First-principles data

r2SCANh run on orthorhombic CsFeO₂ [Ima2] finished: theoretical VBM–CBM gap = 4.32 eV
DFT (r2SCAN) run on orthorhombic PbB₂O₄ [Pbcn] finished: theoretical VBM–CBM gap = 3.83 eV
r2SCAN+U run on monoclinic Sc₂V₂O₇ [C2/m] finished: theoretical VBM–CBM gap = 0.59 eV
HSEsol run on tetragonal NaAlTe₂ [I-42d] finished: theoretical VBM–CBM gap = 3.12 eV